Simulation summary

formula & space group & theory & ΔE_f [eV atom⁻¹] \\
\hline
HgAg2SiS3Te & Cm, #8 & r²SCAN & -0.34 \\